We ran PBEsol on HSE06 geometries on Li on Ga's site next to Sc on Ga's site in wurtzite GaN (P63mc) (charge 0, spin 1, about Cs symmetry, nucleus: Ga with 4 N at 1.89 to 1.97 Å, 3.29 Å from the atom with the most spin, mean of 2 alike) (remark: the isotropic part lacks core polarization) and found that its Fermi contact term for ⁶⁹Ga is -13.7 MHz and its axial hyperfine coupling constant b of ⁶⁹Ga (with A∥ = a + 2b) is 0.59 MHz.
We ran r2SCAN on HSE06 geometries on hafnium at the gallium position paired with a gallium vacancy defect in beta-gallia (No. 12) (charge 0, spin 1, on the Ga site with 4 O at a mean 1.84 Å and the Ga site with 4 O at a mean 1.84 Å, about C2h symmetry, nucleus: Ga with 4 O at 1.82 to 1.86 Å, 4.28 Å from the atom with the most spin, mean of 2 alike) (remark: the isotropic part lacks core polarization; in a test radical the isotropic part was over 25% off the all-electron value) and found that its Fermi contact term for ⁶⁹Ga is -2.89 MHz and its axial hyperfine coupling constant b of ⁶⁹Ga (with A∥ = a + 2b) is 0.14 MHz.
We ran PBEsol on HSE06 geometries on sodium at the gallium position in zincblende gallium monoarsenide (charge -1, spin 1/2, about C3v symmetry, nucleus: Ga with 4 As at 2.44 to 2.46 Å, 2.44 Å from the atom with the most spin, mean of 3 alike) (remark: the isotropic part lacks core polarization) and found that its Fermi contact term for ⁶⁹Ga is -28.2 MHz and its axial hyperfine coupling constant b of ⁶⁹Ga (with A∥ = a + 2b) is -1.48 MHz.
When technetium at the gallium position in monoclinic indium gallium zinc oxide (No. 10) (Ga and Zn ordered in rows, charge +1, spin 3/2, about Cs symmetry, nucleus: Ga with 4 O at 1.88 to 1.91 Å, 3.2 Å from the atom with the most spin) is calculated with DD-PBE0 on HSE06 geometries (remark: the isotropic part lacks core polarization), the Fermi contact term for ⁶⁹Ga is 31.8 MHz and the axial hyperfine coupling constant b of ⁶⁹Ga (with A∥ = a + 2b) is 1.49 MHz.